{"compound": "detachment of OH from surface-bound Ru(OH), with both OH and Ru staying adsorbed, on Ru(101̄1)", "method": "optB88-vdW//rev-vdW-DF2", "remark": "the same calculation in rev-vdW-DF2 missed its lab check", "activation energy from the adsorbed reactant [eV]": 0.76}
{"compound": "dissociation of adsorbed AlBr into adsorbed Al and Br on Mo(321)", "method": "rev-vdW-DF2", "remark": "this method missed its lab check", "activation energy from the adsorbed reactant [eV]": 0.06, "Ea,app (from the gas-phase reactant) [eV]": -3.73}